At the rev-vdW-DF2 level, an ordered monolayer of the carboxylic acid C9H18O2 (R-COOH → RCOO* + ½ H2, R = octyl) on clean Ni(111) (areal density 3.85 nm⁻², 1-molecule supercell) (remark: not checked against measurements; uncertain by about 0.2 μB) shows an adsorption-induced change in the spin magnetic moment of the ferromagnetic slab of 0.1 μB per molecule.